Computed values

According to HSE, the (100) face of ScGaAl (Pnma, no. 62) (9.9 Å slab) has a vacuum work function of 2.72 eV. According to GGA-PBEsol, the (11-20) surface of LaSc2NO2 (P-3m1) (8.0 Å film) has a vacuum work function of 2.57 eV. According to GGA-PBEsol, the (100) surface of Ti2PtNi2 (P4/mbm) (6.7 Å film) has a vacuum work function of 3.91 eV. At the DFT-LDA level, the (100) face of TaGeSb (P4/nmm, no. 129) (7.4 Å slab) shows a vacuum work function of 4.66 eV. At the HSE level, the (112̄0) face of Hf₄GaAsN₂ (P6̄m2, no. 187) (8.2 Å slab) shows a vacuum work function of 3.43 eV. At the GGA-PBEsol level, the (100) surface of HfZrCoSi2 (I-4m2) (5.7 Å film) shows a vacuum work function of 4.12 eV. According to MVS, a slab cut parallel to the (001) plane of BaCaSn (thickness of about 10 Å, with substitution of the outermost Ba by Pd) has a vacuum work function of 3.32 eV. At the r²SCAN level, the (001) surface of ZrPdSb (Pnma) (7.9 Å film) shows a vacuum work function of 3.69 eV. At the BEEF-vdW level, the (100) face of Au₅Ga₂Ge₂ (C2/m, no. 12) (10.7 Å slab) shows a vacuum work function of 4.67 eV. At the GGA-PBEsol level, a slab cut parallel to the (101̄0) plane of Co₂Ni₂Cu (ca. 8 Å thick, in the ordered crystal's own setting) shows a vacuum work function of 4.54 eV. According to BEEF-vdW, the (110) face of ZrTa₃Ga₂ (Fmm2, no. 42) (6.7 Å slab) has a vacuum work function of 4.17 eV. At the HSE level, the (10-10) surface of Rh2Ni (P-3m1) (6.8 Å film) (remark: doubtful) shows a vacuum work function of 4.62 eV. According to vdW-DF2, a slab cut parallel to the (101̄0) plane of SrLa₂Cu₆ (film thickness ca. 13 Å, Miller–Bravais indices {11-20} in the hexagonal parent, Ag substitution at the outermost Cu positions) has a vacuum work function of 4.09 eV. According to HSE, the (010) surface of Ru3Ga2Al (Cmmm) (19.0 Å film) has a vacuum work function of 4.66 eV. According to vdW-DF-C09, the (100) face of Sc₅SnTe₅ (C2/m, no. 12) (18.4 Å slab) has a vacuum work function of 3.68 eV. At the r²SCAN level, the (0001) face of NbMo₆ (R3̄m, no. 166) (12.7 Å slab) shows a vacuum work function of 4.00 eV.